Calculated properties

non-crystalline Ga-Zn oxide of metal composition Ga:Zn = 1:2, Zn atom (bonded to 4 O; 2.95 Å from the defect) at interstitial H (charge -1; as a hydroxyl; nearest metals Zn at 2.4 Å, Zn at 2.4 Å, Zn at 2.7 Å, Zn at 2.9 Å and Ga at 3.3 Å) / LAK on r2SCAN geometries (remark: such values missed their lab check; a learned potential made the glass; metals trap two of the electrons, and in HSE06 such forms are almost never as stable as charge +1; includes a lasting rearrangement of the glass) / C_Q(⁶⁷Zn): 18.4 MHz
(10-14) surface of CoCl2 with one extra CoCl2 unit, reaction Co* + 2 Cl* + 2 H2(g) → CoH2(g) + 2 HCl(g) at the added Co atom (originally bonded to 4 Cl), 1.49 nm² cell / RPBE//r2SCAN+rVV10 (remark: r2SCAN+rVV10 missed its lab check on which materials etch; its electronic state is in doubt) / ΔE_rxn per atom removed (overall reaction): 3.40 eV